DFT results

* BaMgP2Sr (space group Cmc2_1, no. 36): r²SCAN+rVV10 5p orbital population per Ba atom (occupied states) 6.0, occupied Ba 5p band center relative to the valence band maximum -12.85 eV, 3p orbital population per P atom (occupied states) 5.0, occupied P 3p band center relative to the valence band maximum -1.29 eV
* Co5Ga6 (space group Immm, no. 71): r2SCAN 3d orbital population per Co atom (occupied states) 8.0, band center ε_3d − E_F of occupied Co states -1.84 eV, 4s orbital population per Ga atom (occupied states) 1.0, band center ε_4s − E_F of occupied Ga states -7.56 eV, 4p orbital population per Ga atom (occupied states) 2.3, band center ε_4p − E_F of occupied Ga states -4.47 eV
* KSrBP2O8 (space group Cc): r2SCAN 2p orbital population per O atom (occupied states) 5.1, occupied O 2p band center relative to the valence band maximum -2.58 eV
* Cs2O12PaW3 (space group R-3m, no. 166): r2SCAN 5d orbital population per W atom (occupied states) 3.1, band center ε_5d − E_F of occupied W states -6.94 eV, 2p orbital population per O atom (occupied states) 4.8, band center ε_2p − E_F of occupied O states -5.27 eV